{"formula": "La2AuP2O", "sg": "C2/m", "xc": "r2SCAN", "formation energy from the elements [eV atom⁻¹]": -1.96}
{"formula": "Ni₂AgSn", "sg": "Ama2, #40", "xc": "PBEsol", "formation energy from the elements [eV atom⁻¹]": -0.02}
{"formula": "Hf5Zr3S4", "sg": "Cm", "xc": "PBEsol", "formation energy from the elements [eV atom⁻¹]": -1.13}
{"formula": "Na₂H₄InO₄Cl", "sg": "P4/nmm, #129", "xc": "HSE06", "formation energy from the elements [eV atom⁻¹]": -1.41}
{"formula": "NbRhAs₂", "sg": "Pnma, #62", "xc": "PBEsol", "formation energy from the elements [eV atom⁻¹]": -0.64}
{"formula": "CaCoNiGe₂", "sg": "I4̄m2, #119", "xc": "PBEsol", "formation energy from the elements [eV atom⁻¹]": -0.54}
{"formula": "HfZrSi4", "sg": "P-1", "xc": "rSCAN", "remark": "doubtful: it includes the strain energy of another functional's geometry", "formation energy from the elements [eV atom⁻¹]": -0.62}
{"formula": "Pd₂NiSb₆", "sg": "P3̄1m, #162", "xc": "MACE-MPA-0 (machine-learned potential)", "formation energy from the elements [eV atom⁻¹]": -0.23}
{"formula": "MgZnSi₂Sb₂As₂", "sg": "C2, #5", "xc": "PBEsol", "formation energy from the elements [eV atom⁻¹]": -0.07}
{"formula": "Zr₈Sn₃SiGe₄", "sg": "Cm, #8", "xc": "r2SCAN", "formation energy from the elements [eV atom⁻¹]": -0.72}
{"formula": "Rb2K2BeAs2", "sg": "R-3m", "xc": "rVV10", "remark": "doubtful: it includes the strain energy of another functional's geometry", "formation energy from the elements [eV atom⁻¹]": -0.44}
{"formula": "La2PtNiZn4", "sg": "Amm2", "xc": "PBEsol", "formation energy from the elements [eV atom⁻¹]": -0.53}
{"formula": "In₄GaAlSb₆", "sg": "P3m1, #156", "xc": "PET-MAD-S 1.6 (machine-learned potential)", "formation energy from the elements [eV atom⁻¹]": -0.23}
{"formula": "MgZn2HgSTe3", "sg": "Amm2", "xc": "PET-MAD-S 1.6 (machine-learned potential)", "formation energy from the elements [eV atom⁻¹]": -0.63}
{"formula": "Pb₃Nb₂O₈", "sg": "R3̄m, #166", "xc": "HSE06", "formation energy from the elements [eV atom⁻¹]": -1.99}
{"formula": "MgFeRhPt", "sg": "F4̄3m, #216", "xc": "PET-OMat-S (machine-learned potential)", "formation energy from the elements [eV atom⁻¹]": -0.39}
{"formula": "Ca₅Pb₃", "sg": "P6₃/mcm, #193", "xc": "PBEsol", "formation energy from the elements [eV atom⁻¹]": -0.57}
{"formula": "Zr2Au2In", "sg": "P42/mnm", "xc": "SOGGA11", "formation energy from the elements [eV atom⁻¹]": -0.66}
{"formula": "SnPt₂S₆", "sg": "C2/m, #12", "xc": "rev-vdW-DF2", "formation energy from the elements [eV atom⁻¹]": -0.51}
{"formula": "V₅Au", "sg": "Cmmm, #65", "xc": "MACE-MPA-0 (machine-learned potential)", "formation energy from the elements [eV atom⁻¹]": -0.01}
{"formula": "TaIrRhZn", "sg": "I4̄m2, #119", "xc": "r²SCAN+SOC", "formation energy from the elements [eV atom⁻¹]": -0.65}
{"formula": "SnGe₃C₂", "sg": "P3m1, #156", "xc": "GAM", "remark": "doubtful: it includes the strain energy of another functional's geometry", "formation energy from the elements [eV atom⁻¹]": 0.78}
{"formula": "HfPdZn₄", "sg": "P4/mmm, #123", "xc": "HSE06", "remark": "doubtful: it includes the strain energy of another functional's geometry", "formation energy from the elements [eV atom⁻¹]": -0.30}
{"formula": "BiSbO₄", "sg": "I4₁/a, #88", "xc": "HSE06", "formation energy from the elements [eV atom⁻¹]": -1.22}